DFT results

Compound & Symmetry & System & Method & Result & lab value \\
\hline
ordered Sb$_2$S$_{1.5}$Te$_{1.5}$ & C2/m & - & DFT-LDA & lattice constant a 19.05 Å; unit-cell edge length b 4.062 Å; c 7.024 Å; density 5.936 g/cm^3; nearest-neighbor distance averaged over all atoms 2.780 Å; angle between the a and c axes of the conventional cell 96.16 deg & - \\
cubic perovskite KMgF$_3$ & - & +1.2% biaxial strain in the (001) plane & RPBE & theoretical lowest direct band-gap energy E$_{dir}$ 7.529 eV & - \\
ordered Si$_{0.5}$Ge$_{0.5}$ & Pmm2 & +2.4% biaxial strain in the (001) plane & DFT (PBE) & lowest zone-center optical phonon frequency (negative if imaginary) 94.60 1/cm & - \\
Ga$_2$AlSb$_3$ & Imm2 & -3% uniaxial strain along [100] & DFT (PBEsol) & lattice constant a 4.212 Å; unit-cell edge length b 13.02 Å; c 6.204 Å; density 5.189 g/cm^3; nearest-neighbor distance averaged over all atoms 2.632 Å; minimum first-shell distance around Al 2.643 Å & - \\
YIn2GaO6 & R3 & - & MACE-MPA-0+D3(BJ) (machine-learned potential) & E$_{form}$ -2.3 eV/atom & - \\
ZrPt$_2$NiGe$_4$ & Pm & - & DFT (PBEsol) & lattice constant a 5.793 Å; unit-cell edge length b 3.763 Å; c 6.044 Å; density 10.47 g/cm^3; nearest-neighbor distance averaged over all atoms 2.476 Å; angle between the a and c axes of the conventional cell 91.27 deg & - \\
AgNiO$_4$ & Amm2 & - & DFT (PBE) & volume 11 A^3/atom & - \\
Sc3AlN4 & R-3m & - & PET-MAD-S 1.6 (machine-learned potential) & G$_{Hill}$ 163.2 GPa; polycrystalline Young's modulus (Hill) 389.4 GPa; c$_{11}$ 438.0 GPa; c$_{12}$ 111.3 GPa; c$_{13}$ 84.13 GPa; c$_{33}$ 469.0 GPa & - \\
ordered In$_{0.25}$Ga$_{0.25}$Al$_{0.5}$N & Pm & -0.75% uniaxial strain along [100] & DFT (PBEsol) & longest N bond length in the first coordination shell 2.151 Å; average strain perpendicular to the loading direction 0.175 % & - \\
Co$_5$Cu & P-62m & - & WC & density of states within about 0.2 eV of the Fermi energy 0.732 states/eV per atom; spin polarisation in the vicinity of the Fermi level -57.75 %; maximum atom-resolved spin moment 1.641 Bohr magnetons & - \\
Dy3MnAlS7 & P63 & - & DFT (PBE) & lattice constant a 9.500 Å; c 6.158 Å & a = 9.61, c = 6.12 Å \\
AgAu$_2$Sn & Pmm2 & - & DFT (PBEsol) & volume 18 A^3/atom & - \\